Calculated properties

With r2SCAN meta-GGA, we obtain for C7Si5 [Pm] an average nearest-neighbor distance at the 4-coordinate C site of 1.693 angstrom.
With r2SCAN meta-GGA, we obtain for Sn8Ge3C5 [Pm] an average nearest-neighbor distance at the 4-coordinate C site of 2.061 angstrom.
With r2SCAN meta-GGA, we obtain for Sn5GeC4 [Cm] an average nearest-neighbor distance at the 4-coordinate C site of 2.191 angstrom.